Calculated properties

Calculations on Li6Au5Zn [C2/m] with r2SCAN yield an E_form of -0.48 eV atom⁻¹.
With r2SCAN+rVV10, we obtain for C5H3NOS [P21/c] an E_form of -0.03 eV atom⁻¹.
With r2SCAN, we obtain for CoLa2P [Amm2] an E_form of -0.79 eV atom⁻¹.
With r2SCAN, we obtain for AgSe8V4 [F-43m] an E_form of -0.78 eV atom⁻¹.
Calculations on Al2Pt4ScY [P-6m2] with r2SCAN yield an E_form of -1.25 eV atom⁻¹.
Calculations on Ba8O18Pd4Sc3 [Pm-3m] with r2SCAN yield an E_form of -2.52 eV atom⁻¹.
With r2SCAN+rVV10, we obtain for AsSn5Te4 [I4] an E_form of -0.22 eV atom⁻¹.
Calculations on CrMn3Na4Se8 [R-3m] with r2SCAN yield an E_form of -1.03 eV atom⁻¹.
With r2SCAN, we obtain for HoCuSi [P63/mmc] an E_form of -0.74 eV atom⁻¹.
Calculations on Ti4SbN2S [P-6m2] with r2SCAN yield an E_form of -1.46 eV atom⁻¹.
Calculations on LaCoIn [Pnma] with r2SCAN yield an E_form of -0.23 eV atom⁻¹.
With r2SCAN, we obtain for Ca2CuIn3 [Pmm2] an E_form of -0.44 eV atom⁻¹.